crystal  space group  case  theory  remark  result
Rh2CoAl4  P4/mmm, no. 123  neutral antisite Al on the Co sublattice, 28-atom cell  MS1  -  density of states N(E) averaged over approximately E_F ± 0.4 eV 0.321 states/eV per atom; spin polarisation in the vicinity of the Fermi level 15.23 %; total spin magnetic moment of the cell 1.585 Bohr magnetons; maximum site-projected spin moment 1.020 Bohr magnetons
Pb6STe5  P-3m1, no. 164  -  vdW-DF-cx  doubtful: it includes the strain energy of another functional's geometry  enthalpy of formation -0.42 eV per atom
palmierite-type strontium orthovanadate  -  Nb incorporated on the Sr sublattice (10-fold site), 1 in 6  PBEsol  doubtful  total spin magnetic moment of the cell 0.125 Bohr magnetons; maximum site-projected spin moment 0.089 Bohr magnetons
Cu  Fm-3m  Sb substituting for Cu, 1 in 27  PBEsol  doubtful  density of states N(E) averaged over approximately E_F ± 0.4 eV 0.325 states/eV per atom
RaBe2P2(100)  I4/mmm, no. 139  5.6 Å film  HSE06  -  E_vac − E_CBM 3.58 eV
InSbGeTe4  R3m, no. 160  -  HSE06  -  conduction-band effective mass 0.17 m_0
CaZn2Sb2  Amm2  (110) surface, 12.2 Å film  optPBE-vdW  doubtful: it includes the strain energy of another functional's geometry  surface energy 0.66 J/m2
Ti4Mo3(001)  C2/m, no. 12  10.4 Å film  r2SCAN  -  mean NN distance 2.600 Å; height difference between the highest and lowest nuclei in the film 9.036 Å; minimum distance between any two atoms 2.430 Å